{"compound": "bare Ir(111)", "system": "N atom (bonded to 2 C and Ta; N-C 1.45 Å, N-Ta 2.08 Å) of intact adsorbed Ta(NMe2)5, coverage 0.98 per nm²", "method": "PBEsol ΔSCF on r²SCAN+rVV10 geometries", "remark": "not checked against measurements; partly dissociated, with a bond stretched by over 18%; the hole is probably overscreened in this small cell; a charge-transfer final state, so the main line may lie higher", "core-level N 1s binding-energy shift (relative to N bonded to 2 C and Ta in gaseous Ta(NMe2)5, 1.45, 1.45 and 2.04 Å from its heavy neighbours, after adding the adsorbate-free surface's work function) [eV]": 0.51}
{"compound": "hydroxylated monoclinic ZrO2(-111) surface (4.5 bridging OH/nm²)", "system": "N atom (in C6H18N3Zr; bonded to 2 C and Zr, and to Zr of the surface; one of 2 alike) of the adsorbed product of the step O-H* + Zr(NMe2)4 → O-Zr(NMe2)3* + HNMe2, adsorbed at a surface density of 0.75 × 10¹⁴ per cm²", "method": "HSE06 ΔSCF on r²SCAN+rVV10 geometries", "remark": "not checked against measurements; the product may have lower forms", "nitrogen 1s binding energy minus that of nitrogen bonded to 2 carbon atoms and one zirconium atom in gaseous Zr(NMe2)4 [eV]": -0.18}
{"compound": "clean TiN(100)", "system": "N atom (in C2H6N; bonded to 2 C, and to Ti of the surface) of reacted Sn(NMe2)4 (split into C6H18N3Sn (on Ti) and C2H6N (on Ti)), adsorbed at a surface density of 0.86 × 10¹⁴ per cm²", "method": "r²SCAN ΔSCF on r²SCAN+rVV10 geometries", "remark": "not checked against measurements; other products may be lower", "N 1s binding energy shift with respect to N bound to 2 C and one Sn in gas-phase TDMASn after adding the work function of the adsorbate-free surface [eV]": -2.85, "initial-state component of the N 1s chemical shift with respect to nitrogen bonded to 2 C and one Sn in gaseous tetrakis(dimethylamino)tin, after adding the work function of the surface before adsorption [eV]": -0.81, "final-state (screening) part of the N 1s shift (relative to N bonded to 2 C and Sn in gaseous Sn(NMe2)4, after adding the adsorbate-free surface's work function) [eV]": -2.04}
{"compound": "clean α-Al2O3(0001)", "system": "N atom (bonded to 2 C, and to Al of the surface) of intact adsorbed pyridine, adsorbed at a surface density of 0.73 × 10¹⁴ per cm²", "method": "PBEsol ΔSCF on r²SCAN+rVV10 geometries", "remark": "not checked against measurements; less sure, as electrons probably drifted into a level that the hole pulls down", "core-level N 1s binding-energy shift (relative to N bonded to 2 C in gaseous pyridine) [eV]": 1.34}
{"compound": "sinoite (N2OSi2)", "system": "V_O-F_O, charge -1, atom: N with 3 Si at 1.72 to 1.93 Å, 2.6 Å from the defect", "method": "r²SCAN ΔSCF", "remark": "such values missed their lab check", "N 1s core-level shift relative to the perfect crystal [eV]": -1.46, "N 1s BE shift due to initial-state effects, relative to the perfect lattice [eV]": -0.99, "final-state contribution to the N 1s core-level shift relative to the perfect crystal [eV]": -0.47}
{"compound": "adsorbate-free Cu(111)", "system": "N atom (in FN; bonded to F, and to 3 Cu of the surface) of reacted NF3 (split into FN (on Cu) and 2 × F (on Cu)), adsorbed at a surface density of 1.14 × 10¹⁴ per cm²", "method": "RPBE ΔSCF on r²SCAN+rVV10 geometries", "remark": "not checked against measurements; other products may be lower", "EB(N 1s) + Φ(adsorbate-free surface) − EB(N 1s of N bonded to 3 F in gas-phase NF3) [eV]": -11.29}
{"compound": "clean RuAl(110)", "system": "N atom (in H4NSi3; bonded to 3 Si) of reacted trisilylamine (split into H4NSi3 (on Al and Ru) and 5 × H (on Ru)), adsorbed at a surface density of 1.00 × 10¹⁴ per cm²", "method": "PBEsol ΔSCF on r²SCAN+rVV10 geometries", "remark": "not checked against measurements; other products may be lower", "EB(N 1s) + Φ(adsorbate-free surface) − EB(N 1s of N bonded to 3 Si in gas-phase SiH3(NSi2H6)) [eV]": -2.70}
{"compound": "α-cristobalite SiO2(101) surface with 4.9 single silanol groups per nm²", "system": "N atom (in C10H31N5Ta; bonded to H, 2 C and Ta) of reacted Ta(NMe2)5 (turned into C10H31N5Ta (with H from the slab, on O)), adsorbed at a surface density of 0.61 × 10¹⁴ per cm²", "method": "PBEsol ΔSCF on r²SCAN+rVV10 geometries", "remark": "not checked against measurements; other products may be lower", "core-level N 1s binding-energy shift (relative to N bonded to 2 C and Ta in gaseous Ta(NMe2)5, the mean over its unlike such atoms) [eV]": 2.11}
{"compound": "GaN", "system": "O_i, charge -2, atom: N with 4 Ga at 1.88 to 2.02 Å, 2.5 Å from the defect", "method": "HSE06 ΔSCF on r²SCAN geometries", "remark": "such values missed their lab check", "N 1s core-level shift relative to the perfect crystal [eV]": -1.52}
{"compound": "AlN", "system": "Al_i, charge -1, atom: N with 5 Al at 1.80 to 2.07 Å, 1.8 Å from the defect", "method": "HSE06 ΔSCF on r²SCAN geometries", "remark": "such values missed their lab check", "N 1s core-level shift relative to the perfect crystal [eV]": -0.93}
{"compound": "adsorbate-free Mo(110)", "system": "N atom (bonded to 2 C, and to 2 Mo of the surface) of intact adsorbed imidazole, adsorbed at a surface density of 0.89 × 10¹⁴ per cm²", "method": "r²SCAN ΔSCF on r²SCAN+rVV10 geometries", "remark": "not checked against measurements", "core-level N 1s binding-energy shift (relative to N bonded to 2 C in gaseous imidazole, after adding the adsorbate-free surface's work function) [eV]": -1.29, "initial-state part of the N 1s shift (relative to N bonded to 2 C in gaseous imidazole, after adding the adsorbate-free surface's work function) [eV]": 2.45, "final-state (screening) part of the N 1s shift (relative to N bonded to 2 C in gaseous imidazole, after adding the adsorbate-free surface's work function) [eV]": -3.74}
{"compound": "Al2O3 film on the Al0.25Ga0.75N(0001) substrate", "system": "N atom (bonded to 3 Al at 1.77 to 1.82 Å; 0.2 Å from the defect's centre; 1.0 Å into the amorphous Al2O3 from the interface at the N face (000-1) of Al0.25Ga0.75N) at an O vacancy (charge 0; 1.1 Å into the amorphous Al2O3 from the interface at the N face (000-1) of Al0.25Ga0.75N) in a stack", "method": "PBEsol ΔSCF on HSE06 geometries", "remark": "atoms' shifts narrowly missed their lab check; one small model of the interface; the glass has partly ordered; atoms move off their sites", "N 1s binding energy shift with respect to the same atom without the defect [eV]": -1.31, "initial-state part of the defect-induced N 1s BE shift (same atom, with vs. without the defect) [eV]": -1.75, "final-state term of ΔEB(N 1s) relative to the same atom in the defect-free model [eV]": 0.44}